Simulation summary

| Crystal | Space group | System | Theory | Result |
|---|---|---|---|---|
| Cu | Fm-3m, cubic | foreign In atom on the (111) crystal face, vicinal (332) face without reconstruction, 11.7 Å terraces separated by close-packed B ledges (triangular microfacets), one In solute per 7.6 Å of ledge, replacing an outermost-layer Cu atom at the centre of the terrace | PBEsol | vertical distance above the unrelaxed terrace plane 0.58 Å; closest In-Cu contact 2.63 Å |
| Ru | P63/mmc, hexagonal | foreign Mo atom on the (0001) crystal face, (01-19) vicinal, no reconstruction, step B (close-packed, triangular microfacet), alternating A/B steps, average terrace width 10.5 Å, first-layer Mo_Ru at mid-terrace, 1 Mo/8.1 Å of step | PBEsol | vertical distance above the unrelaxed terrace plane -0.04 Å; closest Mo-Ru contact 2.56 Å |